DFT results

Q: What does r²SCAN+rVV10 give for CaH₂Se₂ (space group P3̄m1)?
A: The computed band gap is 3.27 eV.